Computed values

Compound; System; Functional; Remark; Result
α-cristobalite SiO₂(101) surface with 4.9 single silanol groups per nm²; "O atom (in C9H17N2O3Ti; bonded to C and O) of the adsorbed product of the step O-Ti(C5H5)(NMe2)2* + O3 → O-Ti(NMe2)2(C5H5O3)* (earlier: TiCp(NMe2)3 binds at O-H and loses NMe2 as HNMe2), coverage 0.61 × 10¹⁴ cm⁻²"; HSE06 ΔSCF on r2SCAN+rVV10 geometries; "its lab check passed, but had no case like this; the product may have lower forms; less sure, as electrons probably drifted into a level that the hole pulls down"; "O 1s binding energy (referenced to the vacuum level of the adsorbate-free surface, calibrated to one measured line) 539.35 eV; ΔEB(O 1s) relative to the substrate line 1.40 eV"
bare amorphous Al2O3; "surface O atom (bonded to 3 Al; 2.8 Å below the adsorbate-free surface's top heavy atom) beside intact adsorbed pyridine, coverage 0.90 per nm²"; PBEsol ΔSCF on r2SCAN+rVV10 geometries; "one small patch, and a learned potential made the glass; a bond of the surface opens"; "O 1s binding energy (referenced to the vacuum level of the adsorbate-free surface, calibrated to one measured line) 536.47 eV; ΔEB(O 1s) relative to the substrate line -0.42 eV"
hydroxylated wurtzite ZnO(0001) with a bridging OH density of 5.6 × 10¹⁴ cm⁻²; "surface O atom (bonded to 3 Zn, and to In of the adsorbate; level with the adsorbate-free surface's top heavy atom; one of 2 alike) beside the adsorbed product of the step O-H* + O-InMe2* → (O)2InMe* + CH4 (earlier: InMe3 binds at O-H and loses Me as CH4), coverage 0.92 × 10¹⁴ cm⁻²"; r2SCAN ΔSCF on r2SCAN+rVV10 geometries; "its lab check passed, but had no case like this; the slab has an unscreened polarization field; the slab's own field lowers the top's lines by roughly 0.2 eV against the substrate's; the product may have lower forms"; "O 1s binding energy (referenced to the vacuum level of the adsorbate-free surface, calibrated to one measured line) 532.28 eV; ΔEB(O 1s) relative to the substrate line -1.00 eV; initial-state O 1s chemical shift referenced to the substrate signal -0.86 eV"
hydroxylated monoclinic (-111) HfO₂ with surface densities of 2.3 × 10¹⁴ cm⁻² terminal OH, 2.3 × 10¹⁴ cm⁻² bridging OH and 2.3 × 10¹⁴ cm⁻² H₂O; "surface O atom (bonded to H and Hf, and to Mo of the adsorbate; accepting an H bond from O; level with the adsorbate-free surface's top heavy atom) beside intact adsorbed MoO2Cl2, coverage 0.76 × 10¹⁴ cm⁻²"; HSE06 ΔSCF on r2SCAN+rVV10 geometries; "its lab check passed, but had no case like this; a bond of the surface opens"; "O 1s binding energy (referenced to the vacuum level of the adsorbate-free surface, calibrated to one measured line) 536.50 eV; ΔEB(O 1s) relative to the substrate line 1.78 eV"